Calculated properties

Formula & Space group & Case & Method & Remark & Result \\
\hline
substitutional N on an O site near the amorphous Al$_{2}$O$_{3}$/amorphous InGaZn$_{4}$O$_{7}$ interface & - & at a depth of 2.3 Å in amorphous Al$_{2}$O$_{3}$ from interface 1, 4-fold coordinated by Al & TASK & one site in one model; a metastable level in HSE06; the glass itself may hold the carrier; includes a wider rearrangement of the stack; not converged with the cell's size; the same calculation in HSE06 missed its lab check & defect level (+4/+3) above E$_{V}$ of a-InGaZn$_{4}$O$_{7}$ 0.91 eV \\
non-crystalline Ga-Zn oxide of metal composition Ga:Zn = 1:2 & - & O atom (neighbours Ga at 1.82 Å (which has 4 O), Zn at 1.93 Å (4 O), Zn at 1.95 Å (4 O); 3.23 Å from the defect) at an O vacancy holding one H (charge -1; as H on metal; the missing O was bonded to 1 Ga and 2 Zn; nearest metals Zn at 1.4 Å, Ga at 1.6 Å, Zn at 2.3 Å, Zn at 3.2 Å and Zn at 3.3 Å) & HSE06 ΔSCF on r²SCAN geometries & not checked against measurements; a learned potential made the glass; metals trap two of the electrons, and in HSE06 such forms are almost never as stable as charge +1; without the cell's charged background, about 0.2 eV higher per unit of positive charge & O 1s core-level binding energy shift relative to the O average in the defect-free film -0.19 eV \\
fluorine-terminated bixbyite-type In$_{2}$O$_{3}$(111) with a F surface density of 3.4 nm⁻² & - & reaction In* + 3 F* + iPrOH(g) → In vacancy + InF2(OiPr)(g) + HF(g) at a top In atom (originally bonded to 3 O and 3 F), lateral cell area of 1.78 nm² & ωB97M-V//r²SCAN+rVV10 & r2SCAN+rVV10 missed its lab check on which materials etch & overall reaction energy per removed atom 6.86 eV \\
amorphous multicomponent oxide with In, Ga and Zn cations in a mole ratio of 1:3:6 & - & O atom (neighbours Ga at 1.91 Å (which has 3 O), Zn at 1.93 Å (4 O), Zn at 2.00 Å (4 O), Zn at 2.00 Å (4 O); 3.81 Å from the defect) at an O vacancy holding one H (charge 0; as H on metal; the missing O was bonded to 1 In, 1 Ga and 1 Zn; nearest metals Ga at 2.1 Å, Zn at 2.2 Å, In at 2.2 Å, Zn at 3.3 Å and Zn at 3.5 Å) & LAK on r²SCAN geometries & not checked against measurements; a learned potential made the glass; it may ionize in a larger cell; this form is never the stable one in HSE06 & ¹⁷O Fermi contact term -77.5 MHz; ¹⁷O hyperfine tensor eigenvalue closest to zero -68.4 MHz; principal ¹⁷O HFCC (middle in magnitude) -68.5 MHz; largest-magnitude ¹⁷O A-tensor principal component -95.7 MHz \\
wurtzite AlN & - & N vacancy neighboring substitutional Be on the Al site, charge +1, spin 1/2, about Cs symmetry, nucleus: N with 4 Al at 1.83 to 1.93 Å, 3.13 Å from the atom with the most spin, mean of 2 alike & HSE06 & - & ¹⁴N A-tensor eigenvalue of smallest magnitude 3.69 MHz; ¹⁴N A-tensor eigenvalue of intermediate magnitude 3.73 MHz; largest-magnitude principal value of the ¹⁴N hyperfine tensor 7.82 MHz; core contribution to A$_{iso}$(¹⁴N) -1.20 MHz \\
Au-Al compound AuAl$_{2}$ & Fm$\bar{3}$m & substitutional Cr on the Al site & RPBE on r²SCAN geometries & not checked against measurements & dissolution energy of Cr with elemental bulk Cr and Al as reference states 1.38 eV \\
Y-doped m-ZrO$_{2}$ (P21/c), 12.5 cat% Y, with 3.12% compensating O vacancies & - & epitaxially strained to the (001) plane of the polar phase at +2% biaxial strain, in its own lowest-energy orientation, single Zr$_{28}$Y$_{4}$O$_{62}$ SQS & LDA & not checked against measurements; a more distorted form of the stress-free polar phase is lower & ΔE relative to the polar Pca2_1 film -62.1 meV per formula unit \\
SiO2 on Si(001) (model 3) & - & O atom (bonded to 2 Si at 1.60 Å with an angle of 156°; 3.2 Å from the defect's centre; 4.6 Å into the amorphous SiO2 from the other interface) at an O dangling bond (backed by one Si) with Cl in place of the O (charge 0; 5.5 Å into the amorphous SiO2 from the interface) in a stack & r²SCAN ΔSCF on HSE06 geometries & atoms' shifts narrowly missed their lab check; one small model of the interface & O 1s core-level shift with respect to the mean binding energy in the interior of a-SiO$_{2}$ without the defect -0.12 eV \\